Computed values

Q: What does TASK give for a N_3≡Sb configuration, Sb substituting for the dangling-bond Si, near the interface of Si3N4 on the polar GaN faces (1.0 Å into the amorphous Si3N4 from interface 2, the N face, (000-1), of GaN against Si3N4) (remark: one site in one model; one charge is only metastable; the glass itself may hold the carrier; the same calculation in HSE06 missed its lab check)?
A: The (0/-1) charge transition level above the VBM of GaN is 3.97 eV, the (0/-2) charge transition level above the VBM of GaN is 3.88 eV and the (-1/-2) charge transition level above the VBM of GaN is 3.79 eV.

Task: estimate the HISS result for a •N≡Ga3 dangling bond with an added F, near the interface of SiO2 on polar-face GaN (1.1 Å into the GaN from interface 2, the N face, (000-1), of GaN against SiO2) (remark: one site in one model; a lower structure may be missing; the passivant doesn't stay bonded at the defect; the defect moves or rebonds away from this site; the same calculation in HSE06 missed its lab check).
Answer: (-1/-2) charge transition level above the VBM of GaN 2.70 eV

Q: What does TASK give for an N vacancy near the interface of pseudomorphic Al0.5Ga0.5N on GaN(0001) (0.9 Å into the GaN from interface 2, the N face, (000-1), of GaN against Al0.5Ga0.5N, at a site bonded to 1 Al + 3 Ga) (remark: one site in one model; the same calculation in HSE06 missed its lab check)?
A: The (+3/+1) charge transition level above the VBM of GaN is 0.05 eV, the (+1/0) charge transition level above the VBM of GaN is 2.80 eV and the (0/-1) charge transition level above the VBM of GaN is 2.96 eV.

Q: What does r2SCAN meta-GGA give for a near-interface O_i at the GaN(0001)/Al2SiO5 interface (0.4 Å into the amorphous Al2SiO5 from interface 2, the N face, (000-1), of GaN against Al2SiO5, bonded to 1 H + 1 N at charge 0, bonded to 2 Al at charge -2) (remark: one site in one model; a metastable level in HSE06; includes a wider rearrangement of the stack; the defect moves or rebonds away from this site; the same calculation in HSE06 missed its lab check)?
A: The (0/-1) charge transition level above the VBM of GaN is 0.02 eV and the (-1/-2) charge transition level above the VBM of GaN is 0.04 eV.

Q: What does TASK give for F on N's site with added H near the interface of Al2O3 on GaN(0001) (6.2 Å into the GaN from interface 1, the Ga face, (0001), of GaN against Al2O3) (remark: one site in one model; the same calculation in HSE06 missed its lab check)?
A: The (+3/+1) charge transition level above the VBM of GaN is 0.89 eV.

Task: estimate the HSE06 hybrid DFT result for nitrogen vacancy near the interface of (0001)-oriented GaN with HfO2 (1.5 Å into the GaN from interface 1, the Ga face, (0001), of GaN against HfO2) (remark: one site in one model; a metastable level; the defect moves or rebonds away from this site; includes a wider rearrangement of the stack; this method missed its lab check).
Answer: (+3/+2) charge transition level above the VBM of GaN 1.89 eV and (+2/+1) charge transition level above the VBM of GaN 1.46 eV